Calculated properties

At the r2SCAN+SOC level, the (001) surface plane of Sc2SbSe [No. 62] (13.4 Å thick) shows an E_vac − E_F of 2.39 eV. According to N12-SX, a sheet of ScTe3 [Cmcm] (2 layers) has an E_vac − E_F of 4.50 eV.